Calculated properties

We ran hybrid DFT (HSE06) on O interstitial in low-density amorphous InGaZnO4 (5.53 g/cm³) (at a site where it rests at charge 0 as a peroxide ion, with O bonded to Zn at 2.06 Å, Ga at 2.23 Å, In at 2.43 Å, and O bonded to Zn at 2.03 Å, In at 2.19 Å, Fermi level at the conduction band minimum, against ½O2) (remark: a learned potential made the glass; not checked against measurements, and a related check on crystals missed; a single hole may be bound too weakly; one site in one model) and found that its defect formation energy E^f[X^q] for q = -1 is -0.04 eV.
When amorphous Ru80P20 with an Ru vacancy (avg. over sites) is calculated with RPBE on r2SCAN geometries (remark: not checked against measurements; a learned potential made the glass; sites were chosen for an easy hop of the host's atom), the ΔEf relative to bulk ruthenium is 1.39 eV.
We ran rev-vdW-DF2 on cyclo[CCHCHCHCH] adsorbed on Si-terminated C54-TiSi2(111) precovered with 2.2 Ti(Cp) per nm² (1.82 nm² cell) (remark: this method missed its lab check on clean surfaces) and found that its formation energy relative to CH4(g) and H2(g) is 6.34 eV.
We ran optB88-vdW//rev-vdW-DF2 on NbBr adsorbed on Si-terminated NbSi2(10-12) (remark: the same calculation in rev-vdW-DF2 missed its lab check) and found that its reaction energy of formation from solid niobium, gaseous HBr and gaseous H2 is -2.04 eV.